First-principles data

## Hf-doped wurtzite Al0.75Sc0.25N with Hf on 6.25% of cation sites and charge-compensating vacancies on 2.08% of cation sites, (0001) film, in-plane biaxial strain +1%, a single quasi-random Al32Sc12Hf3N48 configuration
r2SCAN+rVV10 results
remark: not checked against measurements
longitudinal wave velocity along the c axis at constant electric displacement: 8.20 km s⁻¹